[r2SCAN meta-GGA] (11-20)-oriented Y3MnGaS7 surface (P6_3, No. 173), top layer Y, then YS2: sphere-integrated magnetic moment of the topmost manganese atoms = 4.14 μB
[r2SCAN meta-GGA] (101)-oriented Ba2Cu3O5 surface (Immm, No. 71), top layer Ba, then O: sphere-integrated magnetic moment of the topmost copper atoms = 0.17 μB
[r2SCAN+rVV10] Ba2FeSbS5 (Pnma), (100) surface, ending in S over Sb: sphere-integrated magnetic moment of the topmost iron atoms = 3.50 μB
[r2SCAN+U] (110)-oriented V2SiO4 surface (Pnma, No. 62), top layer 2 O, then SiO: sphere-integrated magnetic moment of the topmost vanadium atoms = 1.34 μB
[r2SCAN meta-GGA] (010)-oriented Ti3VC3 surface (Cmcm, No. 63), top layer V, then Ti2C3: sphere-integrated magnetic moment of the topmost vanadium atoms = 0.80 μB
[r2SCAN meta-GGA] Li2CuO2 (Immm), (011) surface, ending in Li over O: sphere-integrated magnetic moment of the topmost copper atoms = 0.64 μB
[r2SCAN meta-GGA] (101)-oriented Tb2FeGa8 surface (P4/mmm, No. 123), top layer half a layer of Ga, then Ga and Tb (remark: 4f moments left out): sphere-integrated magnetic moment of the topmost iron atoms = 2.36 μB
[r2SCAN meta-GGA] (10-12)-oriented SrRhTeO6 surface (P-31c, No. 163), top layer 4 O, then RhTe: sphere-integrated magnetic moment of the topmost rhodium atoms = 0.67 μB
[r2SCAN meta-GGA] (01-1)-oriented AgAuF5 surface (P-1, No. 2), top layer F, then F and AgAuF: sphere-integrated magnetic moment of the topmost silver atoms = 0.37 μB
[r2SCAN+U] (041)-oriented Ba4FeTaO8 surface (Cmmm, No. 65), top layer BaO, then half a layer of Fe and 2 O: sphere-integrated magnetic moment of the topmost iron atoms = 3.46 μB
[r2SCAN meta-GGA] (110)-oriented UNi4Sn surface (F-43m, No. 216), top layer half a layer of Ni, then UNi2Sn: sphere-integrated magnetic moment of the topmost uranium atoms = 1.93 μB
[r2SCAN+rVV10] (110)-oriented Rb2PuCl5 surface (Pnma, No. 62), top layer Cl, then Cl: sphere-integrated magnetic moment of the topmost plutonium atoms = 4.68 μB